DFT results

formula, case, functional, remark, core-level Sn 3d binding-energy shift (relative to Sn on Ga's site at charge +1) [eV]
monoclinic gallia, "pair made of fluorine at the oxygen position and tin at the gallium position, charge 0, on the O site with 3 Ga at 1.84 to 1.94 Å and the Ga site with 6 O at 1.94 to 2.07 Å, atom: Sn with 5 O at 2.12 to 2.37 Å and 1 F at 2.70 Å, part of the defect", PBEsol ΔSCF on r2SCAN geometries, "such values missed their lab check, which had only other elements", -1.57